crystal & symmetry & method & result \\
\hline
Cs2TlNiO4 & Cmc21 & r2SCAN+U & theoretical density 5.81 g/cc; energy relative to competing phases 51 meV per atom \\
KFePdF6 & Pmma & HSE06 hybrid DFT & largest local moment 4.08 Bohr magnetons; J_s 0.00 T; energy by which FM order is favored over the best competing order -110 meV per magnetic atom \\
Cs2BaVI6 & P31c & DFT (PBE) & net spin moment 0.30 Bohr magnetons per atom \\
Ba2GaNbO6 & P-3m1 & r2SCANh & net spin moment 0.00 Bohr magnetons per atom \\